We ran r2SCAN+rVV10 on Ni₂SbTe₂ (space group P6₃/mmc) and found that its compression modulus is 54 GPa.